DFT results

Q: What does PBE give for NaLiTaNbS6 (space group #146)?
A: The hole mass (harmonic mean over directions) is 1.088 m_e.

Q: What does PBE give for MnFe2Ni2 (space group I4mm) (+2% uniaxial strain along [001], other dimensions held)?
A: The density of states within about 0.2 eV of the Fermi level is 1.310 states/eV per atom, the spin polarisation near the Fermi level is 4.25 %, the largest spin moment on one atom is 2.372 μB, the energy relative to the unstrained cell is 3.962 meV/atom and the uniaxial stress, positive in tension is 5.968 GPa.

Q: What does HSE06 give for TlAlPAs (space group P3m1) (on the lattice of InAlPAs)?
A: The calculated smallest direct gap is 0.466 eV.

Task: estimate the PBEsol result for TaNb2CN2 (space group #187).
Answer: lattice constant a 2.962 Å, lattice constant c 8.560 Å, density 10.39 g/cm³ and mean distance to the nearest neighbour 2.211 Å